- Σ43 (761)[-111] symmetric tilt grain boundary in bcc Ta: DFT-r2SCAN (remark: not checked against measurements; may depend on the cell's size) ideal work of separation 4.45 J/m²